Simulation summary

crystal; symmetry; method; average volume per atom [A^3/atom]
platinum nickel germanide (Pt2NiGe2); Amm2, No. 38; r2SCAN meta-GGA; 15.1